Computed values

| Compound | Symmetry | Case | Functional | Remark | Result | measured |
|---|---|---|---|---|---|---|
| gadolinium aluminate | #12 | - | PBEsol | - | formation energy per atom -3.3 eV/atom | GdAlO3 (perovskite, Pnma): formation enthalpy = -1785 kJ/mol, or -3.7001 eV/atom (298 K) |
| Na₄O₁₂IBr₃ | #146 | - | r2SCAN | doubtful | electron band mass 2.21 m₀ | - |
| Cu2Sb-type manganese aluminum germanide | - | cobalt-for-manganese substitution, Co doping level: 25% | WC | - | density of states within about 0.4 eV of the Fermi energy 0.499 states/eV per atom; spin polarization near the Fermi level -30.43 %; total magnetic moment per cell 4.27 Bohr magnetons; largest local spin magnetic moment μ_spin 1.645 Bohr magnetons | - |
| K₂O₆BrCl | #160 | neutral chlorine-site vacancy, 70-atom supercell, referenced to the pure elements | r2SCAN | - | defect formation energy 1.6 eV | - |
| WFe₂Al | #225 | (110) surface plane, 8.3 Å thick film | vdW-DF | not the ground state | density of states within about 0.2 eV of the Fermi energy 0.755 states/eV per atom; spin polarization near the Fermi level -41.44 %; largest local spin magnetic moment μ_spin 1.307 Bohr magnetons | - |
| wurtzite germanium carbide | #186 | (10-10) surface plane, film thickness: 14.1 Å, termination: H | HSE06@PBE | - | calculated E_g^dir 3.397 eV | - |
| monoclinic ZrO2 | P21/c | - | RPBE | doubtful: it includes the strain energy of another functional's geometry | formation energy per atom -3.3 eV/atom | formation enthalpy = -258.2 kcal/mol (baddeleyite) |
| nickel nitride | #182 | neutral nitrogen self-interstitial, nickel-rich, 24 atoms/cell | SCAN | doubtful: it includes the strain energy of another functional's geometry | defect formation energy 2.3 eV | - |
| Pb3SO6 | P21/m | sheet, 1 layer | rev-vdW-DF2 | - | cleavage energy E_cl 0.6 J/m^2 | - |
| Al3InSb4 | P-43m | - | LDA | - | enthalpy of mixing ΔH_mix from the F-43m end members InSb and AlSb 4.592 meV atom⁻¹ | - |
| In₄Al₃GaO₁₂ | #146 | - | PBE | - | θ_D^el 561.5 K | - |
| SnSiO₄ | #113 | (100) surface plane, 4.5 Å thick film | PBEsol+D3(BJ) | - | IP 7.9 eV | - |